DFT results

Cd5MgS2Se4 in P3m1, no. 156
functional: PBE+D3
orientationally averaged effective hole mass (harmonic average): 0.348 m_0

Al2B3N4P in Cm, no. 8
functional: DFT-LDA
remark: doubtful: the gap is so narrow that the bands may be inverted
orientationally averaged effective hole mass (harmonic average): 0.438 m_0

HAlO2 in Pa-3, no. 205, +1.6% uniaxial strain along [001]
functional: SCAN
orientationally averaged effective hole mass (harmonic average): 1.131 m_0
strain energy Es: 2.006 meV atom⁻¹
longitudinal stress in uniaxial tension (+) or compression (−): 6.691 GPa

gallium phosphide
functional: RPBE+D3
orientationally averaged effective hole mass (harmonic average): 0.207 m_0
observed: hole mass 0.6 m_e (cubic)

Al5NP2As2 in R3m, no. 160
functional: DFT (r2SCAN)
orientationally averaged effective hole mass (harmonic average): 0.335 m_0

In2GaAlO6 in P-6m2, no. 187
functional: DFT (PBEsol)
remark: doubtful
orientationally averaged effective hole mass (harmonic average): 1.801 m_0

Mg4Zn3O7 in R-3m, no. 166, +2.4% biaxial strain in the (0001) plane, other dimensions held
functional: DFT (PBE)
orientationally averaged effective hole mass (harmonic average): 1.345 m_0
strain energy Es: 12.85 meV atom⁻¹
mean in-plane stress σ∥ (positive = tensile): 8.261 GPa

LiH2OCl in Cmcm, +0.75% biaxial strain in the (100) plane
functional: PBE+D3
remark: doubtful
orientationally averaged effective hole mass (harmonic average): 1.730 m_0